Calculated properties

GGA-PBEsol predicts that Ni4FeAl5 (space group P4/mmm) has an electronic DOS in a window of about ±0.2 eV centered on the Fermi energy of 0.500 states/eV per atom.
optPBE-vdW gives Hf2Re3Fe (space group R-3m) an electronic DOS in a window of about ±0.2 eV centered on the Fermi energy of 0.911 states/eV per atom, a DOS spin polarization near E_F of -15.82 % and a max. atomic spin moment m_s of 1.866 μB.